Compound & Symmetry & Theory & Result \\
\hline
Au$_2$CuGaSc$_4$ & R$\bar{3}$m & r2SCAN & Ga 4s orbital occupancy per atom 1.3; barycentre of the filled part of the Ga 4s band referenced to the Fermi energy -6.57 eV; Ga 4p orbital occupancy per atom 2.8; barycentre of the filled part of the Ga 4p band referenced to the Fermi energy -2.45 eV \\
C$_{14}$H$_{12}$O$_2$Se & C2/c & r²SCAN+rVV10 & electron DOS effective mass 6.7 mₑ; effective DOS N$_c$ (T = 300 K) 4.4e+20 cm⁻³; CB1–CB2 separation 0.02 eV; m$_h$* 6.6 mₑ; m*$_{DOS}$,h 7.7 mₑ; effective density of states in the valence band at 300 K 5.3e+20 cm⁻³ \\
CNi$_2$SiY$_2$ & Immm & r2SCAN & E$_{form}$ -0.60 eV per atom \\
Br$_8$CsIn$_2$Tl & I$\bar{4}$ & r²SCAN+rVV10 & electron DOS effective mass 2.9 mₑ; effective DOS N$_c$ (T = 300 K) 1.2e+20 cm⁻³; CB1–CB2 separation 0.39 eV; m$_h$* 7.1 mₑ; m*$_{DOS}$,h 9.3 mₑ; effective density of states in the valence band at 300 K 7.2e+20 cm⁻³ \\